First-principles data

According to DFT-r2SCAN, Ag2CuAsO4 in P1 has a mean electron mass of 1.11 electron masses.
According to r²SCAN+rVV10, YSc2In3N6 in P-3m1 has a mean electron mass of 0.41 electron masses.
According to GFN1-xTB (tight binding), B5N4Sb in I-4 has a mean electron mass of 1.87 electron masses.
According to r²SCAN+D3(BJ), ordered Hf0.25Ti0.75NBr in Pm has a mean electron mass of 1.30 electron masses.
At the DFT (LDA) level, ordered Mg0.5Zn0.5TlF3 in Fm-3m shows a mean electron mass of 0.44 electron masses.
At the DFT-r2SCAN level, Cd3InGa2P3Se3 in Cm shows a mean electron mass of 0.09 electron masses.
At the DFT-PBEsol level, SrRuZnH6 in R3m shows a mean electron mass of 0.80 electron masses.
At the DFT (LDA) level, scheelite-type YAsO4 in I4_1/a shows a mean electron mass of 0.50 electron masses.
At the DFT-r2SCAN level, YMoN3 in Ama2 (remark: doubtful) shows a mean electron mass of 0.69 electron masses.
At the DFT-PBEsol level, Cs2Ag2HfSe4 in C222 shows a mean electron mass of 0.30 electron masses.
At the DFT-PBEsol level, AgIn2AlF6 in Fm-3m shows a mean electron mass of 0.51 electron masses.
According to DFT-PBEsol, ordered NaAuSe1.5S0.5 in Amm2 has a mean electron mass of 0.59 electron masses.